Simulation summary

formula, space group, method, formation energy [eV atom⁻¹]
PtCo2NiSi4, Pm, MACE-MPA-0 (machine-learned potential), -0.57